PBEsol gives the band of the antisymmetric deformation of CH3 bonded to C (mixed with the scissor of CH2 bonded to C and N; antisymmetric deformation of CH3 bonded to N; 7 modes per cell) at the reacting site after the step Si-H* + Hf(NEtMe)4 → Si-Hf(NEtMe)3* + HNEtMe on Si(100)-(2×1)-H phase with all dimers doubly occupied as H–Si–Si–H (1.2 nm² supercell) (remark: the product may have lower forms) a harmonic vibrational frequency (intensity-weighted average) of 1406 cm⁻¹.
rev-vdW-DF2 predicts that the band of the Si-O stretch of OH bonded to Si (mixed with the bend of OH bonded to Si; one mode per cell) at the reacting site after the step O-H* + Si(nPr)Cl3 → O-Si(nPr)Cl2* + HCl on a-SiO2 (4.1 OH/nm²) (1.5 nm² supercell) (remark: such values missed their lab check in r2SCAN+rVV10; one small patch, and a learned potential made the glass; the product may have lower forms) has a ν̃_harm of 883 cm⁻¹.